CCSD(T)//PBE0-D3(BJ) gives the gas-phase reaction Hf(allyl)(NMe2)3 → Hf(NMe2)3 + allyl (remark: not checked against measurements; the program warned about an electronic state) a bond strength as the dissociation enthalpy at T = 298 K of 287.5 kJ/mol.
transition-state theory on r²SCAN+rVV10 predicts that the reaction O-H* + MoO2Cl2 → O-MoO2Cl* + HCl at a full inhibitor layer of 3-hexyne (bound by hexyne + H* → C6H11*; 2.5 per nm²) on OH-terminated amorphous HfO2 (6.7 OH nm⁻²) (10 Pa gas pressure, 1.19 nm² cell) (remark: not checked against measurements; an unconfirmed saddle; one patch of a glass that a learned potential made; with estimated vibrations) has an Arrhenius activation energy for reaction from the adsorbed state (400 °C) of 0.56 eV, a log10 of the prefactor of the reaction from the adsorbed state in s⁻¹ at 400 °C of 11.8, a log10 of the surface reaction rate constant relative to the adsorbed state, k in s⁻¹, T = 400 °C of 7.6 and a log10 of the reaction probability per impingement at T = 400 °C of -6.6.
DFT (r2SCAN) predicts that a Cu substitutional on Ga (CuGa) in wurtzite GaN (P6_3mc) (spin magnetic moments of 1 and 0 μB in charge states -1 and -2, respectively) (remark: this method missed its lab check) has a charge-state transition level (−/2−) referenced to the VBM of 2.29 eV and a charge-state transition level (−/2−) under the CBM of 0.07 eV.
r²SCAN+rVV10 predicts that monoclinic (P21/c) HfO2 with Y on 3.12% of the cation sites and Nb on 3.12% of the cation sites (stress-free, one quasi-random Hf30YNbO64 cell) (remark: not checked against measurements) has a shortest cell edge in the pseudocubic setting of 5.095 Å, a bpc (apc ≤ bpc ≤ cpc) of 5.190 Å and a max(apc, bpc, cpc) of 5.261 Å.
HSE06 ΔSCF on r²SCAN+rVV10 geometries gives a surface O atom (bonded to Si, and to Si of the adsorbate; 0.3 Å below the adsorbate-free surface's top heavy atom; one of 2 alike) beside the adsorbed product of the step O-H* + O-Si(nPr)(OMe)2* → (O)2Si(nPr)(OMe)* + MeOH (earlier: Si(nPr)(OMe)3 binds at O-H and loses OMe as MeOH) on amorphous SiO2 with a surface OH density of 4.1 nm⁻² (surface coverage 0.69 nm⁻²) (remark: its lab check passed, but had no case like this; one small patch, and a learned potential made the glass; the surface is metastable, as it has a lower form; the product may have lower forms) an O 1s core-level binding energy (CLBE, from the surface's pre-adsorption vacuum level, aligned to one measured peak) of 538.16 eV and an O 1s relative binding energy (substrate line set to zero) of -0.01 eV.
harmonic transition-state theory on RPBE//rev-vdW-DF2 gives the reaction Al(CH3CH(CH2)CH3)(Cp)* → Al(CH3CH(CH2)CH3)* + (Cp)* on Al-terminated θ-CuAl2(001) (remark: a bond is so stretched that an adsorbate may be little more than its pieces; the path may not begin at the reactant's pose; no saddle was found on the path) a 200 °C forward rate constant, log10(k/s⁻¹) of 13.0, a 300 °C forward rate constant, log10(k/s⁻¹) of 13.1 and a 400 °C forward rate constant, log10(k/s⁻¹) of 13.1.
binary-encounter-Bethe (BEB) theory on Hartree-Fock orbitals with an ωB97M-V threshold predicts that gaseous RuCpMe (name: (cyclopentadienyl)(methyl)ruthenium) (remark: not checked against measurements; Hartree-Fock's electronic state may differ from DFT's) has a peak value of the total electron ionisation cross-section Q_ion of 20.0 Å² and an electron energy at which the ionization cross section peaks of 73 eV.
RPBE//r²SCAN+rVV10 predicts that the ligand transfer F* + AlCl3 → Cl* + AlFCl2, which hands Cl to a top Al atom (originally bonded to 3 O and 3 F) on fluorinated α-Al2O3(0001), with 15.3 F per nm² (1.37 nm² cell) (remark: r2SCAN+rVV10 missed its lab check on barriers; a surface atom is also pulled from its site; this method's largest rise lies between other states) has an Ea from the adsorbed state of 1.43 eV, a TS energy relative to separated reactants of 1.79 eV and a reverse activation energy from the adsorbed products of 0.74 eV.